Computed values

BaTaO3 (space group #221) by PET-MAD-S 1.6 (machine-learned potential) -> volume per atom 13.6 Å^3/atom